gas-phase AlH(CH3)2···AlI3 adduct formed prior to ligand exchange to AlH(CH3)I and Al(CH3)I2, singlet; ωB97X-D3(BJ); length of the Al–C bond that is cleaved in the reaction 1.94 Å; MBO of the Al–C bond that breaks in the reaction 1.16; length of the Al–I bond that is cleaved in the reaction 2.58 Å; MBO of the Al–I bond that breaks in the reaction 0.77; Al-I internuclear distance for the bond formed in going from reactants to products 2.67 Å; MBO(Al–I) for the bond formed during the reaction 0.57
SiH(CH3)3 + AlCl3 → SiHCl(CH3)2 + Al(CH3)Cl2 TS (ligand exchange, gas phase), singlet path; ωB97X-D3(BJ); forming Al–C bond length 2.01 Å; Mayer bond order (MBO) of the Al–C bond being formed 0.79
reactant complex of the gas-phase ligand exchange Rh(CH2CHCHCH2)Cp + Al(CH3)3 → Rh(CH2CHCHCH2)(CH3) + Al(CH3)2Cp, singlet; ωB97X-D3(BJ); Al-C internuclear distance for the bond formed in going from reactants to products 3.03 Å; MBO(Al–C) for the bond formed during the reaction 0.02
gaseous Al(nPr)Cl2; PBE0-D3(BJ); Al-C bond length (central atom to ligand) 1.940 Å; Al-Cl bond length (central atom to ligand) 2.094 Å; central Al atomic charge from intrinsic atomic orbitals 1.05 e; QTAIM charge on the central Al 2.33 e
reactant complex of the gas-phase reaction Al(CH3CH(CH3)O)(CH3)2 + cyclo[OSiH2OSiH2] → Al(OSiH2OSiH2CH3)(CH3CH(CH3)O)(CH3), singlet; second reactant: a molecular model of a siloxane ring of two Si; surface modeled: silica; ωB97X-D3(BJ); length of the Al–C bond that is cleaved in the reaction 1.97 Å; MBO of the Al–C bond that breaks in the reaction 1.11; length of the Si–O bond that is cleaved in the reaction 1.72 Å; MBO of the Si–O bond that breaks in the reaction 0.88; Al-O internuclear distance for the bond formed in going from reactants to products 1.96 Å; MBO(Al–O) for the bond formed during the reaction 0.46
gaseous AlEt3; PBE0-D3(BJ); Al-C bond length (central atom to ligand) 1.967 Å; central Al atomic charge from intrinsic atomic orbitals 1.12 e; QTAIM charge on the central Al 2.27 e
an intermediate of the gas-phase ligand exchange MoCp(CO)2(NO) + AlH3 → MoH(CO)2(NO) + AlH2Cp, singlet, with both the old and the new bonds; ωB97X-D3(BJ); Al-C internuclear distance for the bond formed in going from reactants to products 2.02 Å; MBO(Al–C) for the bond formed during the reaction 1.04
intermediate of the gas-phase ligand exchange WH2Cp2 + AlCl3 → WH2CpCl + AlCpCl2, singlet, with both the old and the new bonds; ωB97X-D3(BJ); Al-C internuclear distance for the bond formed in going from reactants to products 1.95 Å; MBO(Al–C) for the bond formed during the reaction 0.96
reactant complex of the gas-phase ligand exchange Ir(MeCp)(chd) + Al(CH3)3 → Ir(CH3)(chd) + Al(MeCp)(CH3)2, singlet; chd: 1,3-cyclohexadiene; ωB97X-D3(BJ); Al-C internuclear distance for the bond formed in going from reactants to products 2.97 Å; MBO(Al–C) for the bond formed during the reaction 0.11
gaseous AlMeF2, name: difluoro(methyl)aluminium; ωB97X-D3(BJ); Al–C distance 1.928 Å; r(Al-F) (center to ligand) 1.650 Å; carbon–aluminum–fluorine angle 122 degrees; bond angle ∠(F–Al–F) 116 degrees
gaseous AlMe2(NMe2); PBE0-D3(BJ); Al-C bond length (central atom to ligand) 1.956 Å; Al-N bond length (central atom to ligand) 1.781 Å; central Al atomic charge from intrinsic atomic orbitals 1.14 e; QTAIM charge on the central Al 2.33 e
the reactant complex of the gas-phase reaction Al(CH3)3 + Si(OH)(OSiH3)3 → Al(OSi(OSiH3)3)(CH3)2 + CH4, singlet; second reactant: a molecular model of a lone silanol; surface modeled: silica; ωB97X-D3(BJ); length of the Al–C bond that is cleaved in the reaction 1.98 Å; MBO of the Al–C bond that breaks in the reaction 1.04; length of the H–O bond that is cleaved in the reaction 0.96 Å; MBO of the H–O bond that breaks in the reaction 0.89; Al-O internuclear distance for the bond formed in going from reactants to products 2.02 Å; MBO(Al–O) for the bond formed during the reaction 0.40
the reactant complex of the gas-phase ligand exchange Co(CH2CHCH2)(CO)3 + Al(CH3)2Cl → CoCl(CO)3 + Al(CH2CHCH2)(CH3)2, singlet; ωB97X-D3(BJ); Al-C internuclear distance for the bond formed in going from reactants to products 3.09 Å; MBO(Al–C) for the bond formed during the reaction 0.04
gaseous AlMe2⁺, singlet, cation of: dimethylaluminium; ωB97X-D3(BJ); r(Al-C) (center to ligand) 1.903 Å; bond angle ∠(C–Al–C) 180 degrees
reactant complex of the gas-phase ligand exchange Ru(CH3)Cp(CO)2 + AlH3 → RuHCp(CO)2 + AlH2(CH3), singlet; ωB97X-D3(BJ); Al-C internuclear distance for the bond formed in going from reactants to products 2.52 Å; MBO(Al–C) for the bond formed during the reaction 0.21
transition state of the gas-phase ligand exchange Ir(EtCp)(cod) + Al(CH3)3 → Ir(CH3)(cod) + Al(EtCp)(CH3)2, singlet path, step 1 of 2; cod: 1,5-cyclooctadiene; ωB97X-D3(BJ); Al-C internuclear distance for the bond formed in going from reactants to products 2.29 Å; MBO(Al–C) for the bond formed during the reaction 0.44
the gas-phase reaction Al(CH3)3 + cyclo[OSiH2OSiH2OSiH2OSiH2] → Al(OSiH2OSiH2OSiH2OSiH2CH3)(CH3)2, second reactant: a molecular model of a siloxane ring of four Si; surface modeled: silica; ωB97X-D3(BJ) (remark: the new group bends back onto the metal, which a surface may not allow); Al–C distance in the product (broken bond) 4.17 Å; Mayer bond index for the cleaved Al-C bond in the product 0.00; r(Al–O) for the bond formed in the product 1.75 Å; Al–O Mayer bond order in the product (new bond) 0.90; r(Si–C) for the bond formed in the product 1.85 Å; Si–C Mayer bond order in the product (new bond) 1.16
entrance-channel complex of the gas-phase Al(CH3)2Cl + SiH3N(CH3)2 → Al(N(CH3)2)(CH3)Cl + SiH3CH3 exchange reaction, singlet; ωB97X-D3(BJ); length of the Al–C bond that is cleaved in the reaction 1.96 Å; MBO of the Al–C bond that breaks in the reaction 1.09; length of the Si–N bond that is cleaved in the reaction 1.80 Å; MBO of the Si–N bond that breaks in the reaction 0.86; Al-N internuclear distance for the bond formed in going from reactants to products 2.04 Å; MBO(Al–N) for the bond formed during the reaction 0.49
gaseous Al(tBu)⁺, doublet, cation of: (tert-butyl)aluminium; ωB97X-D3(BJ); r(Al-C) (center to ligand) 2.180 Å
reactant complex of the gas-phase ligand exchange Ni(CH2CHCH2)Cp + Al(CH3)2Cl → NiCpCl + Al(CH2CHCH2)(CH3)2, singlet; ωB97X-D3(BJ) (remark: spin-contaminated); Al-C internuclear distance for the bond formed in going from reactants to products 3.39 Å; MBO(Al–C) for the bond formed during the reaction 0.00
an intermediate of the gas-phase ligand exchange AlH(CH3)2 + AlCl3 → AlH(CH3)Cl + Al(CH3)Cl2, singlet, with both the old and the new bonds; ωB97X-D3(BJ); Al-C internuclear distance for the bond formed in going from reactants to products 2.05 Å; MBO(Al–C) for the bond formed during the reaction 0.72
the transition state of the gas-phase reaction Al(CH3CH(CH3)O)(CH3)2 + HOSiH2OSiH2OH → Al(OSiH2OSiH2OH)(CH3CH(CH3)O)(CH3) + CH4, singlet path; second reactant: a molecular model of a pair of neighbouring silanols; surface modeled: silica; ωB97X-D3(BJ); breaking aluminum–carbon bond distance 2.08 Å; Al-C Mayer bond order (breaking bond) 0.77; breaking hydrogen–oxygen bond distance 1.17 Å; H-O Mayer bond order (breaking bond) 0.43; forming Al–O bond length 1.86 Å; Mayer bond order (MBO) of the Al–O bond being formed 0.65
gaseous Al(CH2tBu)Cl2, name: dichloro(neopentyl)aluminium; ωB97X-D3(BJ); r(Al-C) (center to ligand) 1.933 Å; r(Al-Cl) (center to ligand) 2.093 Å; minimum bond angle θ(C–Al–Cl) 121 degrees; widest C–Al–Cl angle 124 degrees; bond angle ∠(Cl–Al–Cl) 115 degrees
an intermediate of the gas-phase ligand exchange RuCp2 + Al(CH3)3 → Ru(CH3)Cp + Al(CH3)2Cp, singlet, with both the old and the new bonds; ωB97X-D3(BJ); Al-C internuclear distance for the bond formed in going from reactants to products 2.19 Å; MBO(Al–C) for the bond formed during the reaction 0.69
gaseous Al(tBu)3, name: tris(tert-butyl)aluminium; ωB97X-D3(BJ); r(Al-C) (center to ligand) 1.990 Å; bond angle ∠(C–Al–C) 120 degrees
gaseous AlPhCl⁻, singlet, anion of: chloro(phenyl)aluminium; ωB97X-D3(BJ); r(Al-C) (center to ligand) 2.059 Å; Al–Cl distance 2.287 Å; carbon–aluminum–chlorine angle 97 degrees
transition state of the gas-phase ligand exchange MoHCp(CO)3 + AlH3 → MoH2(CO)3 + AlH2Cp, singlet path, step 1 of 2; ωB97X-D3(BJ); Al-C internuclear distance for the bond formed in going from reactants to products 2.36 Å; MBO(Al–C) for the bond formed during the reaction 0.41
gaseous Al(CH3CH(CH2)CH3)F2; PBE0-D3(BJ); Al-C bond length (central atom to ligand) 1.94 Å; Al-F bond length (central atom to ligand) 1.648 Å; net atomic charge of the central Al (IAO analysis) 1.52 e; Bader charge of the central Al atom 2.44 e
gaseous AlMe2(Me-amd), name: (N,N'-dimethylacetamidinato)dimethylaluminium; ωB97X-D3(BJ); r(Al-C) (center to ligand) 1.962 Å; r(Al-N) (center to ligand) 1.947 Å; bond angle ∠(C–Al–C) 120 degrees; carbon–aluminum–nitrogen angle 114 degrees; bond angle ∠(N–Al–N) 69 degrees
transition state of the gas-phase ligand exchange Pt(CH3)3Cp + AlH3 → PtH(CH3)2Cp + AlH2(CH3), singlet path, step 1 of 2; ωB97X-D3(BJ); Al-C internuclear distance for the bond formed in going from reactants to products 2.37 Å; MBO(Al–C) for the bond formed during the reaction 0.31
transition state of the gas-phase ligand exchange Al(CH3)2Cl + SiH3N(CH3)2 → Al(N(CH3)2)(CH3)Cl + SiH3CH3, singlet path; ωB97X-D3(BJ); breaking aluminum–carbon bond distance 2.13 Å; Al-C Mayer bond order (breaking bond) 0.57; breaking silicon–nitrogen bond distance 1.97 Å; Si-N Mayer bond order (breaking bond) 0.61; forming Al–N bond length 1.88 Å; Mayer bond order (MBO) of the Al–N bond being formed 0.69
[Al(CH3)3···SiCl(OSiH3)3]‡ transition state on the gas-phase pathway to Al(CH3)2Cl + Si(CH3)(OSiH3)3, singlet path; second reactant: a molecular model of a chloride; surface modeled: silica; ωB97X-D3(BJ); breaking aluminum–carbon bond distance 2.06 Å; Al-C Mayer bond order (breaking bond) 0.67; breaking silicon–chlorine bond distance 2.22 Å; Si-Cl Mayer bond order (breaking bond) 0.70; forming Al–Cl bond length 2.32 Å; Mayer bond order (MBO) of the Al–Cl bond being formed 0.54